We ran HISS on interstitial H in the near-interface region of the HfO2/GaAs(110) system (5.4 Å into the amorphous HfO2 from interface 1, the upper (110) face of GaAs against HfO2, bonded to 1 O at charge +1, bonded to 2 Hf at charge -1) (remark: one site in one model; the H stays a proton, with its electrons on the stack's own atoms; the same calculation in HSE06 missed its lab check) and found that its disproportionation energy U_eff for 2 D^q → D^(q+1) + D^(q−1), q = 0 is -3.01 eV.
When one impact of a neutral 5 eV H atom on bare MgO(100) surface (incident along the normal, aimed at a point 0.1 Å from the highest Mg atom, on a line that passes 0.10 Å from Mg at the top and 0.09 Å from O 2.1 Å below the top, slab at 0 K, depths below the host's highest atom, negative above it) is calculated with r2SCAN molecular dynamics (remark: one trajectory, not a mean), the projectile kinetic energy at 12.7 fs is 4.48 eV, the projectile kinetic energy at 14.8 fs is 4.48 eV and the projectile kinetic energy at 17 fs is 4.42 eV.
When the C_O defect in sapphire (Al2O3) (net magnetization 1 μB (q = +1), 2 μB (q = 0)) is calculated with DD-r2SCAN (remark: one charge is never the lowest (negative U); a lower electronic state was found; such values missed their lab check), the structural relaxation energy of the q = +1 state from the atomic positions of the q = 0 state is 1.88 eV and the structural relaxation energy of the q = 0 state from the atomic positions of the q = +1 state is 5.40 eV.
We ran binary-encounter-Bethe (BEB) theory on Hartree-Fock orbitals with an ωB97M-V threshold on gaseous TeMe(NHMe) (name: methyl(methylamido)tellurium) (remark: this method missed its lab check) and found that its maximum total EI cross section is 13.3 Å².
When a V_Si-S_C pair in 4H-CSi (4H polytype, charge +1, spin 3/2, on the hexagonal site of Si and the quasi-cubic site of C, about Cs symmetry, nucleus: Si with 4 C at 1.85 to 1.89 Å, 1.85 Å from the atom with the most spin, mean of 2 alike) is calculated with r2SCAN on HSE06 geometries (remark: a state with opposed spins is lower; the ground state is unsure), the ∫(ρ↑ − ρ↓) dV over the atom's Voronoi cell is 0.008 electrons.
When the band of the Hf-N stretch of NH bonded to three Hf (mixed with the bend of NH bonded to three Hf; the higher in wavenumber of 2 such; one mode per cell) at the reacting site after the step N-H* + HfCl4 → N-HfCl3* + HCl on aminated monoclinic HfO2(001), with 3.8 bridging NH2 and 3.8 bridging OH per nm² (1.1 nm² cell) is calculated with PBEsol (remark: such values missed their lab check in r2SCAN+rVV10; the product may have lower forms), the harmonic vibrational wavenumber ν̃ is 637 cm^-1.
When an O atom (bonded to 2 In, 1 Ga and 1 Zn; to 2 In and 1 Ga without the defect; 3.47 Å from the defect) at an O vacancy holding two H (charge +2; as one H on metal and a hydroxyl; the missing O was bonded to 2 In, 1 Ga and 1 Zn; nearest metals Zn at 1.8 Å, Ga at 1.9 Å, In at 2.8 Å, In at 2.8 Å and In at 3.2 Å) in a-InGaZnO (In:Ga:Zn = 3:2:1) is calculated with r2SCAN (remark: such values missed their lab check; a learned potential made the glass), the ¹⁷O quadrupolar coupling constant C_Q is 3.07 MHz and the ηQ is 0.75.
We ran r2SCAN+rVV10 on the etch step (*GeCl)(*Si)2SiCl + Cl2(g) → (*Si)2SiCl2 + *GeCl2 (Cl2 breaking the Si-Ge dimer bond) on Si0.5Ge0.5(100)-(2×1):Cl (one Cl per dimer atom) (central Si, starting bonds to Cl/Si/Si/Ge = 2.05/2.34/2.36/2.47 Å, dissociation of the 2.47 Å bond, 1.22 nm² per cell) (remark: its k-points omit Γ, so the gap may be too wide; one random arrangement of the alloy) and found that its pre-reaction highest occupied energy level of the slab with respect to vacuum is -6.30 eV and its E_LUMO − E_vac of the slab before reaction is -4.82 eV.
When the gas-phase reaction CrCp2 → CrCp + Cp is calculated with CCSD(T)//PBE0-D3(BJ) (remark: not checked against measurements; a ground state's spin is unsure; the program warned about an electronic state), the bond dissociation enthalpy at 298 K is 430.2 kJ mol⁻¹.
When an ordered monolayer of the carboxylic acid C12H24O2 (R-COOH → RCOO* + ½ H2, R = undecyl) on bare Rh(111) (4.6 molecules per nm², 2 per cell) is calculated with BEEF-vdW on rev-vdW-DF2 geometries (remark: not checked against measurements), the reaction energy per molecule relative to the uncoated surface and gas-phase molecules (negative = favorable) is -1.21 eV and the WF of the uncoated surface is 5.36 eV.
We ran B3LYP-D4/C-PCM with no outer waters on [Sn(C2O4)(OH)]⁻ dissolved in water (distorted trigonal pyramidal, singlet, ligand bound by 2 carboxyl O; ligand, in any protonation state: oxalate) and found that its highest harmonic frequency is 3787 cm^-1.
We ran rev-vdW-DF2 on hydrogen interstitial in the subsurface region of Ru(10-11) (7 H* per cell, areal density 10.6 nm⁻², weakest-binding one moved to its minimum-energy site in the first 2.15 Å under the surface, other H* staying adsorbed) and found that its wavenumber ν̃ of the lowest of three localised hydrogen vibrations in a static lattice is 885 cm^-1, its H vibrational frequency (second highest of three modes, frozen lattice) is 970 cm^-1 and its frequency ν of the stiffest of the three localized H modes with the host held fixed is 1049 cm^-1.
We ran ωB97M-V/SMD//B3LYP-D4 on the intermediate in the aqueous cleavage of the Ge-Ge bond of GeH3-GeH3 (a cluster model of germanium) by NH2O⁻ (3 further explicit waters, etchant at 1 mol/L, direct path with no adduct; at this point: with the bond broken and a new group on the center) and found that its net atomic charge of the germanium centre from intrinsic atomic orbitals is 0.82 e, its intrinsic atomic orbital (IAO) charge of the departing germanium is -0.42 e and its Wiberg bond order of the new Ge–O bond is 0.68.
When the reaction OH* + tBuOH → OtBu* + H2O (surface group's replacement) on hydroxylated (0001) surface of wurtzite-type ZnO, bearing 5.6 bridging OH groups per square nanometre (1.08 nm² supercell) is calculated with rev-vdW-DF2//r2SCAN+rVV10 (remark: not checked against measurements; the polar slab has an unscreened field), the adsorption energy of the reactant before it reacts (negative values mean binding) is -1.11 eV and the ΔE_rxn from the separated reactants to the separated products, at the most favourable site found is -0.10 eV.
We ran optB88-vdW//rev-vdW-DF2 on the reaction IrCp(CO)2* → IrCp(CO)* + CO* on Ir(111) precovered with 3.7 NH per nm² (supercell area of 1.61 nm²) (remark: the same calculation in rev-vdW-DF2 missed its lab check on clean surfaces' barriers; an adsorbate's ring lies on the surface, and has nearly left its metal; the layer has a lower arrangement that the search missed; the search may have missed a lower arrangement of the layer) and found that its intrinsic activation energy of the surface step, from the adsorbed reactant is 0.46 eV.
When an In atom (bonded to 6 O at 2.05 to 2.46 Å) in a-InGaZnO (In:Ga:Zn = 3:1:1) (defect-free quenched configuration #5) is calculated with r2SCAN (remark: such values missed their lab check, which had only other elements; a learned potential made the glass), the ¹¹⁵In NMR quadrupolar coupling parameter C_Q is -342 MHz and the ηQ is 0.68.
We ran HSE06 on r2SCAN geometries on an O atom (bonded to 2 Ga and 2 Zn; 3.70 Å from the defect) at an O vacancy (charge +2; the missing O was bonded to 1 Ga and 3 Zn; nearest metals Ga at 1.8 Å, Zn at 2.2 Å, Zn at 2.3 Å, Zn at 2.3 Å and Zn at 3.1 Å) in amorphous Ga-Zn oxide (Ga:Zn = 1:2) (remark: such values missed their lab check; a learned potential made the glass) and found that its ¹⁷O quadrupolar coupling constant C_Q is 1.54 MHz.
When the Hf_Al defect in luzonite-type Ga0.75Al0.25As (chemically ordered alloy) is calculated with HSE06 (remark: this method missed its lab check), the upper limit of the stable charge-state range is 1 e and the lowest charge state that is stable is 0.00 e.
We ran rev-vdW-DF2 on the reaction N2H4* → 2 NH2* on Mo(321) precovered with 2.7 CH2CHCH2 per nm² (1.11 nm² cell) (remark: this method missed its lab check on clean surfaces' barriers) and found that its reverse reaction barrier with respect to separately adsorbed products is 3.42 eV and its TS energy shift, covered minus clean surface, gas-referenced is 0.47 eV.
We ran PBE0-D3(BJ)/SMD//B3LYP-D4 on the aqueous cleavage of the Si-H bond of SiH2(SiH3)-H (a cluster model of silicon) by HF with H3O⁺ (3 further explicit waters, etchant at 1 mol/L, its parts already together, direct path with no adduct) (remark: this method missed its lab check) and found that its ΔG of the reactant complex vs. separated reactants (25 °C) is 29.1 kJ mol⁻¹, its Gibbs energy of activation Δ‡G from separated reactants (silicon–fluorine bond formation, silicon–hydrogen bond cleavage and 3 hydrogen transfers, T = 25 °C) is 95.5 kJ mol⁻¹ and its ΔG of the product complex vs. separated reactants (25 °C) is -27.8 kJ mol⁻¹.
When an O vacancy with 2 Al in place of Hf and Zr beside it (charge -2; 1.0 Å into the orthorhombic Hf0.5Zr0.5O2 from the interface; nearest its centre are O at 1.9 Å, Si at 1.9 Å and Al at 2.0 Å) in a stack of layer of (100)-oriented o-Hf0.5Zr0.5O2 with an amorphous SiO2 underlayer is calculated with PBEsol on HSE06 geometries (remark: atoms' shifts narrowly missed their lab check; one small model of the interface; the alloy is an ordered stand-in), the defect-induced initial-state O 1s core-level shift for one atom 3.6 Å from the defect center is -0.91 eV, the defect-induced initial-state Zr 3d core-level shift for one atom 3.7 Å from the defect center is -0.17 eV, the defect-induced initial-state Si 2p core-level shift for one atom 3.7 Å from the defect center is -0.33 eV, the defect-induced initial-state O 1s core-level shift for one atom 3.7 Å from the defect center is -0.63 eV, the initial-state O 1s BE shift due to the defect for the atom with the lower of 2 distinct values 4.4 Å from its center is -0.58 eV and the defect-induced O 1s BE shift without final-state effects (one atom 4.4 Å from the defect center, higher signed value of the 2 site types there) is -0.23 eV.
When substitutional O on the As site at the Al-core 90° Shockley partial in AlAs in F-43m (Burgers vector 1/6⟨112⟩, line along ⟨110⟩, glide plane (111), core structure: glide set, with the double-period reconstruction, one defect per 16.1 Å of line) is calculated with dielectric-dependent r2SCAN hybrid on r2SCAN geometries (remark: the same calculation in r2SCAN missed its lab check in Si; includes the potential of a charged line, which depends on the cell), the binding energy to the dislocation in charge state +1 (positive = attractive) is 1.52 eV.
We ran r2SCAN+rVV10 on MgCp2 adsorbed on bare GaN(10-10) (coverage 1.01 per nm², intact) (remark: not checked against measurements; partly dissociated, with a bond stretched by over 18%) and found that its electronic adsorption energy ΔE_ads, exothermic negative is -3.05 eV.
When the band of the bend of OH bonded to Si and Zn (one mode per cell) at the reacting site after the step Zn-O-H* + Hf(NMe2)4 → Zn-O-Hf(NMe2)3* + HNMe2 (earlier: ZnMe2 binds at O-H and loses Me as CH4, then H2O replaces the grafted group's Me with OH, releasing CH4) on alpha-cristobalite SiO2 (101) surface carrying 4.9 × 10¹⁴ single silanols/cm² (1.6 nm² surface cell) is calculated with r2SCAN+rVV10 (remark: such values missed their lab check in r2SCAN+rVV10; the product may have lower forms), the harmonic vibrational wavenumber ν̃ is 1054 cm^-1 and the harmonic frequency of the deuterated isotopologue (D replacing H) is 803 cm^-1.
We ran r2SCAN on the Pd_La defect in rhombohedral perovskite AlLaO3 and found that its nearest-neighbour Pd–O distance, charge state +1 is 1.92 angstrom, its off-center distance of the Pd dopant, charge state +1 is 0.92 angstrom, its nearest-neighbour Pd–O distance, charge state 0 is 2.07 angstrom, its off-center distance of the Pd dopant, charge state 0 is 0.85 angstrom, its nearest-neighbour Pd–O distance, charge state -1 is 2.17 angstrom and its off-center distance of the Pd dopant, charge state -1 is 0.72 angstrom.
When ZrO2:(Si,Ce) in the polar Pca2₁ phase, on 3.12% and 3.12% of cation sites respectively (σ = 0, single SQS configuration, Zr30SiCeO64) is calculated with HSE06, the mean static relative permittivity at constant strain is 26.5, the ε11^S (static, a = long axis) is 21.2, the εb at fixed strain (static) is 28.7 and the static dielectric constant along the polar c axis at fixed strain is 29.7.
When HfO2 (polar orthorhombic Pca2₁) doped with Lu on 6.25% of the cation sublattice and charge-balanced by vacancies on 1.56% of O sites ((111) thin film under -2% epitaxial strain, equal biaxial, one Hf30Lu2O63 SQS supercell, single-domain, Cartesian 1 along the longest lattice vector of the polar cell, 3 along +P with fluorite as the zero of polarization) is calculated with PBEsol (remark: not checked against measurements), the piezoelectric tensor element e33 is -1.48 C m⁻², the piezoelectric tensor element e31 is -0.92 C m⁻², the piezoelectric tensor element e32 is -1.36 C m⁻², the piezoelectric tensor element e15 is -0.09 C m⁻² and the piezoelectric tensor element e24 is 0.72 C m⁻².
We ran HSE06-D3//r2SCAN+rVV10 on GaEt3 adsorbed on bare Cu2O(111) (non-dissociative adsorption, θ = 0.81 nm⁻²) (remark: not checked against measurements; partly dissociated, with a bond stretched by over 18%; at best metastable, as a reacted form is lower in r2SCAN+rVV10) and found that its electronic adsorption energy ΔE_ads, exothermic negative is -2.22 eV.
When H_i near the SiO2/Si(001) interface in model 2 (1.1 Å into the Si from interface 1, bonded to 2 Si at charge +1, bonded to 1 Si at charge -1) is calculated with r2SCAN (remark: one site in one model; a metastable level in HSE06; includes a wider rearrangement of the stack; the same calculation in HSE06 missed its lab check), the Fermi energy relative to the Si VBM at which charge states +1 and 0 are equally stable is 0.56 eV.
We ran r2SCAN on a Zn atom (bonded to 4 O; 2.84 Å from the defect) at interstitial H (charge -1; as a hydroxyl; nearest metals Zn at 2.3 Å, Zn at 2.5 Å, Zn at 2.5 Å, Zn at 2.5 Å and In at 2.8 Å) in a-In-Zn-O (cation ratio In:Zn = 1:5) (remark: not checked against measurements; a learned potential made the glass; it may ionize in a larger cell; metals trap two of the electrons, and in HSE06 such forms are almost never as stable as charge +1; includes a lasting rearrangement of the glass; without the cell's charged background, about 0.2 eV higher per unit of positive charge; with the core hole its sign may differ) and found that its initial-state ΔBE(Zn 1s) vs. the Zn mean in the defect-free film is 0.02 eV and its Zn 1s binding energy shift without final-state effects, relative to the same atom in the absence of the defect is -0.09 eV.
When an O atom (bonded to 3 Ga; 3.41 Å from the defect) at interstitial H (charge -1; as a hydroxyl; nearest metals Ga at 2.5 Å, Ga at 2.6 Å, Ga at 3.1 Å, Ga at 3.1 Å and Ga at 3.2 Å) in a-Ga2O3 is calculated with r2SCAN (remark: such values missed their lab check; a learned potential made the glass; metals trap two of the electrons; includes a lasting rearrangement of the glass), the ¹⁷O quadrupolar coupling constant C_Q is 5.04 MHz and the ηQ is 0.08.
We ran r2SCAN on interstitial W in a-SiCN:H with 21 at.% H (charge state +1, averaged over the lowest-energy site in each cell) (remark: this method missed its lab check; the glass is a bond-switching model; the guest binds to a flaw of the glass in some cells) and found that its distance from W to its nearest neighbor is 1.71 angstrom.